First-principles data

- Zn4AuP7 (P1), close pair: GGA-PBEsol (remark: doubtful: the reference from which the result counts may be unsound) pair binding energy (negative = bound) -0.778 eV
- triclinic Rb₄Ag₂As₂SeS₇ (P1), close pair: AM05 (remark: doubtful: it includes the strain energy of another functional's geometry) pair binding energy (negative = bound) -0.010 eV